{"formula": "In-Ga-O in the amorphous phase (In:Ga at. ratio 1:2)", "case": "metal with a share of the trapped electrons at an O vacancy holding one H (charge -1; with two electrons trapped on metals)", "xc": "LAK ΔSCF on r2SCAN geometries", "remark": "not checked against measurements; a learned potential made the glass; some sites may ionize in a larger cell; some sites aren't minima in HSE06; some sites include a lasting rearrangement of the glass; most sites are probably less stable than at charge +1", "1-sigma scatter of the In 3d core-electron binding energy shift (ΔCEBE) across 28 sites where the atom concerned is indium [eV]": 0.28}
{"formula": "amorphous InGaZnO_x (In/Ga/Zn molar ratio 5/1/6)", "case": "metal atom (of those within 4 Å) whose 1s level changes most at interstitial H (charge +1)", "xc": "r2SCAN ΔSCF", "remark": "not checked against measurements; a learned potential made the glass; some sites include a lasting rearrangement of the glass", "1-sigma scatter of the In 3d core-electron binding energy shift (ΔCEBE) across 13 sites where the atom concerned is indium [eV]": 0.28}
{"formula": "amorphous InGaZnO_x (In/Ga/Zn molar ratio 4/1/1)", "case": "metal atom (of those within 4 Å) whose 1s level changes most at an O vacancy (charge +2)", "xc": "HSE06 ΔSCF on r2SCAN geometries", "remark": "not checked against measurements; a learned potential made the glass; most sites include a lasting rearrangement of the glass", "1-sigma scatter of the In 3d core-electron binding energy shift (ΔCEBE) across 22 sites where the atom concerned is indium [eV]": 0.37}
{"formula": "amorphous InGaZnO4 (cooled at 270 K/ps)", "case": "metal atom (of those within 4 Å) whose 1s level changes most at an O vacancy (charge +2)", "xc": "LAK ΔSCF on r2SCAN geometries", "remark": "not checked against measurements; a learned potential made the glass; some sites aren't minima in HSE06; some sites include a lasting rearrangement of the glass", "1-sigma scatter of the In 3d core-electron binding energy shift (ΔCEBE) across 14 sites where the atom concerned is indium [eV]": 0.26}